| Compound | Symmetry | Theory | Result |
|---|---|---|---|
| KTaCl6 | P312 | r2SCAN+rVV10 | cell volume per atom 30.1 A^3/atom |
| CsLaS2 | R-3m, no. 166 | DFT (PBE) | cell volume per atom 33.1 A^3/atom |
| CsAg2PS4 | C2, no. 5 | r2SCAN+rVV10 | theoretical density 4.26 g/cm3; energy above the convex hull of competing phases 8 meV per atom; cohesive energy 3.45 eV per atom |
| Li5VF8 | Cmmm, no. 65 | r2SCAN+U | theoretical density 2.86 g/cm3; energy above the convex hull of competing phases 49 meV per atom |